crystal	symmetry	functional	E$_f$ [eV/atom]	experiment
tetragonal K2MnAsF	P4/nmm	r²SCAN	-1.54	-
tetragonal NdNi2Si2	I4/mmm	PBE	-0.81	-
TeBr	C2/m	optB86b-vdW	-0.22	-
Ca(ClO4)2	I-4m2	r²SCAN	-0.67	Ca(ClO4)2 (Pbca): formation enthalpy = -176.09 kcal/mol (298 K)